First-principles data

Zr(NMe2)4 adsorbed on amorphous Al2O3 with 7.2 F per nm², undissociated, 0.45 molecules/nm² / r2SCAN+rVV10 (remark: one small patch, and a learned potential made the glass; the surface is metastable, as it has a lower form; a bond of the surface opens) / shortest bond from adsorbate Zr to surface F: 2.30 Å / shortest bond from adsorbate N to surface Al: 1.94 Å / maximum change in Zr–N bond length upon adsorption: 0.295 Å / maximum change in C–N bond length upon adsorption: 0.037 Å / maximum change in C–H bond length upon adsorption: -0.012 Å
Zr(NMe2)4 adsorbed on fluorinated monoclinic ZrO2(-111), with 18.0 F per nm², undissociated, 0.75 molecules/nm² / r2SCAN+rVV10 (remark: the surface is metastable, as it has a lower form; a bond of the surface opens) / shortest bond from adsorbate Zr to surface F: 2.25 Å / shortest bond from adsorbate N to surface Zr: 2.21 Å / maximum change in Zr–N bond length upon adsorption: 0.361 Å / maximum change in C–N bond length upon adsorption: 0.039 Å / maximum change in C–H bond length upon adsorption: -0.011 Å